Simulation summary

c-silicon, Zn–H complex (Zn_Si–H_i), charge 0, spin 1/2, about C1 symmetry, nucleus: Si with 4 Si at 2.36 to 2.37 Å, 6.01 Å from the atom with the most spin
functional: HSE06 hybrid DFT
remark: probably depends on the cell's size; the isotropic part lacks core polarization
Fermi-contact hyperfine coupling a for silicon-29: -4.41 MHz
anisotropic part b of the silicon-29 hyperfine interaction (where A∥ = a + 2b): -4.72 MHz

Si2N2O (Cmc21), vacancy of N, charge 0, spin 1/2, about C1 symmetry, nucleus: Si with 1 O at 1.62 Å and 2 N at 1.72 to 1.74 Å, with the most spin
functional: r2SCAN on HSE06 geometries
remark: a lower, rearranged state exists; the state is in doubt; the isotropic part lacks core polarization
Fermi-contact hyperfine coupling a for silicon-29: -694 MHz
anisotropic part b of the silicon-29 hyperfine interaction (where A∥ = a + 2b): -44.1 MHz

alpha-quartz SiO2 (P3221), B on Si's site next to Mg on Si's site, charge -2, spin 1/2, about C1 symmetry, nucleus: Si with 4 O at 1.59 to 1.62 Å, 3.48 Å from the atom with the most spin
functional: r2SCAN on HSE06 geometries
remark: the isotropic part lacks core polarization
Fermi-contact hyperfine coupling a for silicon-29: 2.81 MHz
anisotropic part b of the silicon-29 hyperfine interaction (where A∥ = a + 2b): -0.46 MHz

4H-SiC (P63mc), As on Si's site next to interstitial H, 4H polytype, charge +1, spin 1/2, on the quasi-cubic site of Si, about Cs symmetry, nucleus: Si with 4 C at 1.87 to 1.89 Å, 3.04 Å from the atom with the most spin, mean of 2 alike
functional: r2SCAN on HSE06 geometries
remark: this charge is never the stable one; the isotropic part lacks core polarization
Fermi-contact hyperfine coupling a for silicon-29: -23.5 MHz
anisotropic part b of the silicon-29 hyperfine interaction (where A∥ = a + 2b): -2.34 MHz

β-silicon nitride (P6_3/m), O–P complex (O_N–P_Si), charge -1, spin 1/2, on the N site with 3 Si at a mean 1.73 Å, about C1 symmetry, nucleus: Si with 4 N at 1.73 to 1.76 Å, 2.99 Å from the atom with the most spin
functional: PBEsol on HSE06 geometries
remark: this charge is never the stable one; the isotropic part lacks core polarization
Fermi-contact hyperfine coupling a for silicon-29: -40.1 MHz
anisotropic part b of the silicon-29 hyperfine interaction (where A∥ = a + 2b): -1.68 MHz